DFT results

1. β-LiAsSe2: DFT (r2SCAN) shortest distance from Li to another atom 2.772 Å